## Co2GeAs5 (Imm2), no spin
DFT-r2SCAN results
formation energy: -0.18 eV per atom